Ge3Si3N8 [P-6], neutral Si-on-Ge antisite, 28-atom cell
functional: PBE
average nearest-neighbor outward relaxation at the defect site: -0.085 Å
maximum host-atom displacement Δr_max: 0.091 Å

NiCdZnSn [P3m1], (11-20)-oriented surface, 4.2 Å thick
functional: SevenNet-l3i5 (machine-learned potential)
γ_surf: 0.7 J/m²

ordered Sn0.25Si0.25Ge0.5O2 [P2/m]
functional: revTPSS
electron effective mass: 0.23 mₑ

fcc Co, (001)-oriented surface, 8.7 Å thick
functional: LDA
net magnetization: 1.6 μ_B/atom